When La₂Ru₃Fe₃Si₄ (#10) is calculated with PET-OMat-S (machine-learned potential), the formation enthalpy is -0.54 eV atom⁻¹.

We ran MACE-MPA-0 (machine-learned potential) on TiCrAlC (#187) (ordered, space group P3m1, 0% unlike pairs) and found that its formation enthalpy is -0.46 eV atom⁻¹.

When Sr₅Ni₂V₃O₁₄ (#164) is calculated with PBE+U, the formation enthalpy is -2.54 eV atom⁻¹.

We ran DFT (PBEsol) on CoNi₂Al₂ (#44) and found that its formation enthalpy is -0.26 eV atom⁻¹.